Crystal; Space group; Case; experimental value; Method; Calculated band-gap energy [eV]
InAl2N3; Cc; -2.25% biaxial strain in the (001) plane; -; HSE06@PBE; 3.5
corundum-type In2O3; R-3c; -; band gap = 3.0 eV (corundum type, approximate); PBE0@PBE; 3.4